{"compound": "gas-phase dissociative ionization e⁻ + GeCl3(hfac) → GeCl2(hfac)⁺ + Cl + 2 e⁻", "system": "hfac: hexafluoroacetylacetonato", "method": "PBE0-D3(BJ)//ωB97X-D3(BJ)", "remark": "not checked against measurements", "thermodynamic energy threshold E_thr at 0 K [eV]": 10.27}